With r²SCAN, we obtain for C2CoCr2Fe3Ga2 (space group Fmmm) a net spin moment of 1.13 μB per atom.
Calculations on CuNa2NbS4 (space group I-42m) with evGW0@r²SCAN yield a computed band gap of 1.89 eV.